Compound; Space group; Functional; Mean atomic volume [A^3/atom]
lithium copper sulfide (LiCu3S2); P1, #1; r2SCAN meta-GGA; 17.7
calcium iron oxide (Ca3Fe5O11); Pm, #6; r²SCAN+U; 10.7